First-principles data

Formula & Symmetry & Method & Remark & Cs$_{4}$Sb$_{2}$O$_{5}$–Cs$_{4}$Bi$_{2}$O$_{5}$ mixing energy (Cm endmembers as reference) [meV atom⁻¹] \\
\hline
Cs$_{4}$BiSbO$_{5}$ & Cm & LAK & doubtful: the cell and its end members may not have kept one structure & -3.469 \\